According to PET-OMat-S (machine-learned potential), a neutral native indium interstitial in Ti₄InAlC₂ (#187) (32-atom supercell, elemental reference states) has a formation energy of 2.13 eV. According to PET-OMAD-S (machine-learned potential), a (112̄0)-oriented surface of BaSi₂ (#191) (film thickness 4.1 Å) has a surface energy of 0.62 J/m2. At the HSE06@PBE level, GeSi3 (C2/m) shows a calculated smallest direct gap of 1.435 eV. At the DFT (PBEsol) level, the (010) surface of CuAl3 (C2/m) (7.0 Å film) shows a surface energy of 1.15 J/m2. According to DFT (PBEsol), a neutral antimony-site vacancy (next to 4 Al) in GaAl₂Sb₃ (#156) (24-atom supercell, elemental reference states) has a formation energy of 3.23 eV. At the SCAN level, a (112̄0)-oriented surface of Sc₃AlN₄ (#166) (film thickness 6.3 Å) shows an ionization energy of 3.86 eV. At the TASK level, substitutional sulfur on the nitrogen site (site 5 of 6) in InGaAl₄N₆ (#8) (x_S = 16.7%) (remark: doubtful: the moment doesn't fit the electron count, so bands are partly filled on this k-mesh) shows a net spin moment of the cell of 0.837 μB and a largest spin moment on one atom of 0.100 μB. At the r2SCAN meta-GGA level, a (001)-oriented surface of PtPdGeSi (#11) (film thickness 18.2 Å) shows a density of states within about 0.2 eV of the Fermi level of 0.264 states/eV per atom. At the DFT (PBEsol) level, a neutral silicon-site vacancy (site 3 of 8) in GeSi₈C₃ (#156) (36 atoms/cell) shows a density of states within about 0.4 eV of the Fermi level of 0.191 states/eV per atom. When TaC (phase not stated) is measured, the mean surface energy is 1.29 J/m² (1373 K). At the revPBE level, the (001) surface of rock-salt TaC (Fm-3m) (6.7 Å film) (remark: doubtful: it includes the strain energy of another functional's geometry) shows a surface energy of 1.49 J/m2. At the DFT (PBEsol) level, a (112̄0)-oriented surface of ZrMoN₂ (#187) (film thickness 4.5 Å) shows a work function of 3.55 eV. At the revPBE level, a (001)-oriented surface of Fe₂As (#129) (film thickness 17.3 Å) shows a net magnetic moment of 1.10 μB/atom.